r2SCAN gives the (1 1 0) surface of Ag1 Ge1 O5 Ta1 (space group C2/c) (O-terminated, with AgGe beneath) an O surface-atom displacement along the outward normal, referenced to the slab center of -0.12 angstrom.